- bare Cu(111), Br atom (bonded to 3 Cu of the surface; one of 2 alike) of reacted GeBr4 (split into Br2Ge (on Cu) and 2 × Br (on Cu)), coverage 1.14 per nm²: RPBE ΔSCF on r2SCAN+rVV10 geometries (remark: not checked against measurements; other products may be lower) ΔEB(Br 3d5/2) relative to Ge-bonded Br in GeBr4 gas with the surface's pre-adsorption work function added -2.89 eV
- Ru(0001)-p(2×2)-O (θ = 1/4, hcp sites), Br atom (bonded to 3 Ru of the surface; one of 2 alike) of reacted Br2 (split into 2 × Br (on Ru)), 0.99 nm⁻² coverage: r2SCAN ΔSCF on r2SCAN+rVV10 geometries (remark: not checked against measurements; other products may be lower) Br 3d5/2 core-electron binding energy shift (ΔCEBE) from Br-bound Br in Br2 vapor, vacuum-referenced by adding the adsorbate-free surface's work function -3.37 eV, initial-state contribution to the Br 3d5/2 core-level shift relative to Br bonded to Br in gas-phase Br2 (work function of the adsorbate-free surface added) 0.07 eV, core-hole screening component of the Br 3d5/2 XPS shift relative to Br-bonded Br in gaseous Br2 after adding the work function of the surface without the adsorbate -3.44 eV